Computed values

β-gallium(III) oxide, H–H complex (H_i–H_i), charge 0, atom: Ga with 6 O at 1.93 to 2.05 Å, 2.4 Å from the defect by r2SCAN ΔSCF (remark: such values missed their lab check, which had only other elements) -> Ga 2p BE shift referenced to the same crystallographic site in the pristine host 0.07 eV, Ga 2p core-level shift with respect to the site-averaged pristine bulk value 0.03 eV, initial-state Ga 2p binding-energy shift with respect to the corresponding site in the pristine crystal 0.09 eV, final-state contribution to the Ga 2p core-level shift relative to the same site in the perfect crystal -0.02 eV
amorphous In-Ga-O with In:Ga = 1:2, metal with a share of the trapped electrons at an O vacancy (charge 0) by r2SCAN ΔSCF (remark: not checked against measurements; a learned potential made the glass) -> average Ga 2p chemical shift at 9 gallium sites from the mean gallium binding energy in the defect-free film -0.33 eV, lower end of the range of Ga 2p binding-energy shifts ΔE_b at 9 Ga sites (zero at the Ga mean of the film without defects) -0.81 eV, Ga 2p BE shift vs. the defect-free film's Ga mean (highest of 9 sites occupied by Ga) 0.06 eV, 1σ spread of the Ga 2p core-level binding-energy shift over 9 sites where that atom is Ga 0.31 eV
amorphous mixed oxide of indium, gallium and zinc in the atomic proportions 2:3:1, Ga atom (neighbours O at 1.84, 1.84, 1.86 and 1.87 Å; nearest metal Ga at 2.91 Å; 2.25 Å from the defect) at an O vacancy (charge +2; the missing O was bonded to 1 In and 2 Ga; nearest metals Ga at 2.2 Å, In at 2.3 Å, Ga at 2.4 Å, Ga at 3.4 Å and Zn at 3.5 Å) by r2SCAN ΔSCF (remark: not checked against measurements; a learned potential made the glass; without the cell's charged background, about 0.2 eV higher per unit of positive charge) -> Ga 2p core-level shift (CLS) from the mean Ga binding energy in the pristine film 0.34 eV
amorphous In-Ga-O with In:Ga = 1:1, Ga atom (with a share of the trapped electrons; neighbours O at 1.90, 1.90, 2.00 and 2.16 Å; nearest metal In at 2.65 Å; 3.3 Å from the defect) at interstitial H (charge -1; as a hydroxyl; nearest metals Ga at 2.5 Å, Ga at 2.5 Å, Ga at 2.5 Å, In at 2.5 Å and Ga at 3.1 Å) by LAK ΔSCF on r2SCAN geometries (remark: not checked against measurements; a learned potential made the glass; metals trap two of the electrons, and in HSE06 such forms are almost never as stable as charge +1; includes a lasting rearrangement of the glass; without the cell's charged background, about 0.2 eV higher per unit of positive charge) -> Ga 2p core-level shift (CLS) from the mean Ga binding energy in the pristine film -0.38 eV
amorphous InGaZnO4, Ga atom (neighbours O at 1.79, 1.80 and 1.90 Å; H at 1.62 Å; nearest metal Zn at 3.00 Å; 1.62 Å from the defect) at an O vacancy holding two H (charge 0; as two H on metals; the missing O was bonded to 2 Ga and 1 Zn; nearest metals Ga at 1.7 Å, Ga at 1.9 Å, Zn at 2.0 Å, Zn at 3.8 Å and In at 3.9 Å) by HSE06 ΔSCF on r2SCAN geometries (remark: not checked against measurements; a learned potential made the glass) -> Ga 2p core-level shift (CLS) from the mean Ga binding energy in the pristine film 0.20 eV
amorphous Ga-Zn oxide (Ga:Zn = 5:1), Ga atom (with a share of the trapped electrons; neighbours O at 1.83, 1.88 and 1.98 Å; nearest metal Ga at 2.44 Å; 1.7 Å from the defect) at an O vacancy holding one H (charge -1; as H on metal; the missing O was bonded to 3 Ga; nearest metals Ga at 1.5 Å, Ga at 1.7 Å, Ga at 1.9 Å, Ga at 3.3 Å and Ga at 3.5 Å) by LAK ΔSCF on r2SCAN geometries (remark: not checked against measurements; a learned potential made the glass; metals trap two of the electrons, and in HSE06 such forms are almost never as stable as charge +1; without the cell's charged background, about 0.2 eV higher per unit of positive charge) -> Ga 2p core-level shift (CLS) from the mean Ga binding energy in the pristine film -0.57 eV
amorphous mixed oxide of indium, gallium and zinc in the atomic proportions 5:1:6, Ga atom (neighbours O at 1.79, 1.84, 1.85 and 1.90 Å; nearest metal Zn at 2.79 Å), defect-free, melt-quenched sample 2 by HSE06 ΔSCF on r2SCAN geometries (remark: not checked against measurements; a learned potential made the glass) -> Ga 2p core-level shift (CLS) from the mean Ga binding energy in the pristine film -0.14 eV
CuAu-I ordered InGaAs2 (P-4m2), Zr on Ga's site, In and Ga in alternate (001) planes (the real alloy is mostly random), charge +1, atom: Ga with 4 As at 2.45 to 2.49 Å, 4.2 Å from the defect by r2SCAN ΔSCF (remark: such values missed their lab check, which had only other elements; one k-point can split like atoms by about 0.3 eV) -> Ga 2p core-level binding energy shift from the defect-free crystal 0.23 eV, initial-state component of the gallium 2p XPS chemical shift, referenced to the defect-free host 0.24 eV, final-state contribution to the Ga 2p core-level shift relative to the perfect crystal -0.01 eV
amorphous InGa3Zn2O8 capped with amorphous Al2O3, Ga atom (bonded to 5 O at 1.86 to 2.09 Å; 5.3 Å into the amorphous InGa3Zn2O8 from the interface) in a stack by r2SCAN ΔSCF on HSE06 geometries (remark: atoms' shifts narrowly missed their lab check; one small model of the interface) -> Ga 2p BE shift (reference: mean peak position inside the amorphous InGa3Zn2O8 film) -0.20 eV
amorphous mixed oxide of indium, gallium and zinc in the atomic proportions 2:1:1, nearest metal to an H on metal at an O vacancy holding one H (charge +1) by HSE06 ΔSCF on r2SCAN geometries (remark: not checked against measurements; a learned potential made the glass; without the cell's charged background, about 0.2 eV higher per unit of positive charge) -> average Ga 2p chemical shift at 7 gallium sites from the mean gallium binding energy in the defect-free film 0.31 eV, lower end of the range of Ga 2p binding-energy shifts ΔE_b at 7 Ga sites (zero at the Ga mean of the film without defects) -0.05 eV, Ga 2p BE shift vs. the defect-free film's Ga mean (highest of 7 sites occupied by Ga) 0.63 eV
amorphous mixed oxide of indium, gallium and zinc in the atomic proportions 1:3:6, Ga atom (neighbours O at 1.79, 1.79, 1.85 and 1.93 Å; nearest metal Zn at 2.84 Å), defect-free, melt-quenched sample 2 by HSE06 ΔSCF on r2SCAN geometries (remark: not checked against measurements; a learned potential made the glass) -> Ga 2p core-level shift (CLS) from the mean Ga binding energy in the pristine film 0.04 eV
Si3N4/GaN (polar faces), Ga atom (bonded to 1 H at 1.61 Å and 3 N at 1.95 to 1.97 Å; 0.6 Å into the GaN from the interface at the Ga face (0001) of GaN) in a stack by HSE06 ΔSCF (remark: atoms' shifts narrowly missed their lab check; one small model of the interface) -> Ga 2p binding energy shift relative to the average inside the GaN layer -0.07 eV
amorphous mixed oxide of indium, gallium and zinc in the atomic proportions 1:1:2, Ga atom (with a share of the trapped electrons; neighbours O at 1.88, 1.90 and 1.91 Å; nearest metal Zn at 2.68 Å; 1.43 Å from the defect) at an O vacancy (charge 0; the missing O was bonded to 1 Ga and 3 Zn; nearest metals Ga at 1.4 Å, Zn at 1.7 Å, Zn at 2.0 Å, Zn at 2.2 Å and In at 2.9 Å) by HSE06 ΔSCF on r2SCAN geometries (remark: not checked against measurements; a learned potential made the glass) -> Ga 2p core-level shift (CLS) from the mean Ga binding energy in the pristine film -0.55 eV
wurtzite GaN (P63mc), As on N's site next to As on N's site, charge +2, atom: Ga with 2 N at 1.85 Å, 2 As at 2.33 Å and 1 Ga at 2.70 Å, 2.3 Å from the defect by HSE06 ΔSCF on r2SCAN geometries (remark: such values missed their lab check, which had only other elements) -> Ga 2p core-level binding energy shift from the defect-free crystal 1.36 eV
amorphous mixed oxide of indium, gallium and zinc in the atomic proportions 1:3:2, Ga atom (neighbours O at 1.83, 1.88 and 1.89 Å; H at 1.58 Å; nearest metal Ga at 2.99 Å; 1.58 Å from the defect) at an O vacancy holding two H (charge 0; as two H on metals; the missing O was bonded to 2 Ga and 1 Zn; nearest metals Ga at 1.7 Å, Zn at 2.0 Å, Ga at 2.0 Å, Ga at 3.1 Å and In at 3.4 Å) by LAK ΔSCF on r2SCAN geometries (remark: not checked against measurements; a learned potential made the glass) -> Ga 2p core-level shift (CLS) from the mean Ga binding energy in the pristine film -0.16 eV
amorphous In-Ga-O with In:Ga = 1:5, Ga atom (with a share of the trapped electrons; neighbours O at 1.92, 1.93, 2.00 and 2.15 Å; nearest metal Ga at 2.44 Å; 1.85 Å from the defect) at an O vacancy (charge 0; the missing O was bonded to 3 Ga; nearest metals Ga at 1.5 Å, Ga at 1.8 Å, Ga at 2.1 Å, Ga at 3.2 Å and Ga at 3.5 Å) by LAK ΔSCF on r2SCAN geometries (remark: not checked against measurements; a learned potential made the glass) -> Ga 2p core-level shift (CLS) from the mean Ga binding energy in the pristine film -0.65 eV